DFT results

[ωB97M-V//r2SCAN+rVV10] W(NtBu)2(NMe2)2 adsorbed on Si(110), with one H on each top Si atom, coverage 0.60 per nm², intact (remark: not checked against measurements): E_slab+ads − E_slab − E_ads,free = -0.78 eV
[rev-vdW-DF2] RhH(PF3)4 adsorbed on Rh(111) (remark: this method missed its lab check; an adsorbed state has a lower form, perhaps behind a barrier): chemisorption or physisorption energy (negative if bound) = -1.23 eV, formation energy (reference phases: Rh(s), HF(g), PH3(g), H2(g)) = -8.72 eV
[RPA@PBEsol//r2SCAN+rVV10] acetylacetone (enol) adsorbed on fluorinated α-Al2O3(0001), with 15.3 bridging F per nm², coverage 0.73 per nm², intact (remark: not checked against measurements): E_slab+ads − E_slab − E_ads,free = -0.31 eV
[r2SCAN+rVV10] SiMe2(NMe2)2 adsorbed on fluorinated wurtzite ZnO(10-10), with 11.9 F per nm², adsorbed without dissociation, 0.75/nm² (remark: not checked against measurements; the surface is metastable, as it has a lower form; a bond of the surface opens): E_slab+ads − E_slab − E_ads,free = -1.74 eV
[r2SCAN+rVV10] O atom adsorbed on the clean Cu(111) surface, θ = 1.14 nm⁻² (remark: this method missed its lab check): E_slab+ads − E_slab − E_ads,free = -4.73 eV, adsorption energy relative to ½ O2 = -1.90 eV
[RPBE//rev-vdW-DF2] SiH2Cl2 adsorbed on Si-terminated NbSi2(10-12) (remark: the same calculation in rev-vdW-DF2 missed its lab check; some starts fell apart, so it may be short-lived): chemisorption or physisorption energy (negative if bound) = -0.02 eV, formation energy E_f with respect to gaseous HCl, SiH4 and H2 = -1.45 eV
[RPBE//rev-vdW-DF2] Co(CO)3(NO) adsorbed on Al/Co-terminated CoAl(110) (remark: the same calculation in rev-vdW-DF2 missed its lab check; some starts fell apart, so it may be short-lived): chemisorption or physisorption energy (negative if bound) = -1.10 eV, energy of formation from Co(s), CH4(g), H2O(g), NH3(g) and H2(g) = 7.63 eV
[rev-vdW-DF2] HCl adsorbed on O-precovered Ir(111) with 5.8 O atoms per nm², 1.03 nm² surface supercell (remark: this method missed its lab check on clean surfaces; an adsorbed state may be short-lived): chemisorption or physisorption energy (negative if bound) = -0.50 eV, adsorption energy difference from the bare surface (positive if weaker) = -0.23 eV
[HSE06-D3//r2SCAN+rVV10] atomic O adsorbed on hydroxylated anatase TiO2(001), with 4.7 terminal OH per nm², coverage 0.78 per nm² (remark: not checked against measurements; the real surface's reconstruction is left out; a bond of the surface opens): E_slab+ads − E_slab − E_ads,free = -1.70 eV, adsorption energy relative to ½ O2 = 1.01 eV
[rev-vdW-DF2//r2SCAN+rVV10] H2S adsorbed on bare bixbyite In2O3(111), coverage 0.56 per nm², intact (remark: not checked against measurements; at best metastable, as a reacted form is lower in r2SCAN+rVV10): E_slab+ads − E_slab − E_ads,free = -0.60 eV
[optB88-vdW//rev-vdW-DF2] SiH2I2 adsorbed on Si-terminated PtSi(011) (axes b < a < c) precovered with 6.3 Cl per nm², 1.58 nm² surface supercell (remark: the same calculation in rev-vdW-DF2 missed its lab check on clean surfaces; the surface itself rearranges): chemisorption or physisorption energy (negative if bound) = -0.48 eV
[RPBE//rev-vdW-DF2] Al(Me-amd)I2 on IrAl(110), mixed Al/Ir termination, Me-amd: N,N'-dimethylacetamidinate (remark: the same calculation in rev-vdW-DF2 missed its lab check; an adsorbate has partly split; some starts fell apart, so it may be short-lived): chemisorption or physisorption energy (negative if bound) = -0.53 eV, energy of formation from Al(s), CH4(g), NH3(g), HI(g) and H2(g) = 1.69 eV
[RPBE-D3//r2SCAN+rVV10] HBr on 2×1-reconstructed Si0.5Ge0.5(100) with both atoms of each dimer capped by one Cl, adsorbed without dissociation, 0.82/nm² (remark: not checked against measurements; one random arrangement of the alloy): E_slab+ads − E_slab − E_ads,free = -0.15 eV
[r2SCAN+rVV10] SiMe3Cl adsorbed on fluorinated monoclinic HfO2(-111), with 18.3 F per nm², coverage 0.76 per nm², intact (remark: not checked against measurements; the surface is metastable, as it has a lower form; a bond of the surface opens): E_slab+ads − E_slab − E_ads,free = -0.69 eV
[r2SCAN+rVV10//rev-vdW-DF2] NHNH adsorbed on Ru(0001) precovered with 9.8 F per nm², 1.02 nm² cell (remark: the same calculation in rev-vdW-DF2 missed its lab check on clean surfaces): chemisorption or physisorption energy (negative if bound) = -2.67 eV, adsorption energy difference from the bare surface (positive if weaker) = 0.20 eV
[r2SCAN+rVV10//rev-vdW-DF2] CH3NH2 surface species on C54-TiSi2(131) with Si and Ti in the outermost layer (axis lengths a < b < c) (remark: the same calculation in rev-vdW-DF2 missed its lab check): chemisorption or physisorption energy (negative if bound) = -1.74 eV, formation energy E_f with respect to gaseous CH4, NH3 and H2 = -0.59 eV
[HSE06-D3//r2SCAN+rVV10] CO adsorbed on β-Si3N4(0001) with 6.0 OH and 6.0 NH per nm², coverage 0.67 per nm², intact (remark: not checked against measurements; the surface is metastable, as it has a lower form): E_slab+ads − E_slab − E_ads,free = -0.20 eV
[rev-vdW-DF2] Ni(tmeda)Cl2 adsorbed on Al/Ni-terminated NiAl(110), tmeda: tetramethylethylenediamine (remark: this method missed its lab check): chemisorption or physisorption energy (negative if bound) = -1.61 eV, energy of formation from Ni(s), CH4(g), NH3(g), HCl(g) and H2(g) = 3.49 eV
[r2SCAN+rVV10] SiMe2(NMe2)2 adsorbed on bare θ-TaN(0001), ending in Ta, adsorbed without dissociation, 1.12/nm² (remark: this method missed its lab check; the surface is metastable, as it has a lower form; at best metastable, as a reacted form is lower in r2SCAN+rVV10): E_slab+ads − E_slab − E_ads,free = -2.05 eV
[RPBE//rev-vdW-DF2] adsorbed CH3I on the silicon-terminated (210) surface of TiSi (indexed with b < c < a) (remark: the same calculation in rev-vdW-DF2 missed its lab check): chemisorption or physisorption energy (negative if bound) = -0.32 eV, formation energy E_f with respect to gaseous CH4, HI and H2 = 0.41 eV
[HSE06-D3//r2SCAN+rVV10] SiMe3Cl adsorbed on a free monolayer of WS2, adsorbed without dissociation, 0.72/nm² (remark: not checked against measurements): E_slab+ads − E_slab − E_ads,free = -0.60 eV
[r2SCAN+rVV10//rev-vdW-DF2] CH3CHCHN(CH3)CH3 on Ni/Si-terminated NiSi(111) (remark: the same calculation in rev-vdW-DF2 missed its lab check): chemisorption or physisorption energy (negative if bound) = -2.38 eV, formation energy E_f with respect to gaseous CH4, NH3 and H2 = 3.26 eV
[RPBE//rev-vdW-DF2] HI adsorbed on Cl-precovered Mo(110) with 8.9 Cl atoms per nm², 1.12 nm² surface supercell (remark: the same calculation in rev-vdW-DF2 missed its lab check on clean surfaces): chemisorption or physisorption energy (negative if bound) = 0.14 eV
[RPBE-D3//r2SCAN+rVV10] atomic H adsorbed on fluorinated β-Ga2O3(010), with 2.9 terminal F and 8.7 bridging F per nm², θ = 0.73 nm⁻² (remark: not checked against measurements; a self-trapped state could be lower; the gap nearly closes, so it's sensitive to the cell and method; the surface is metastable, as it has a lower form): E_slab+ads − E_slab − E_ads,free = -1.93 eV, adsorption energy relative to ½ H2 = 0.36 eV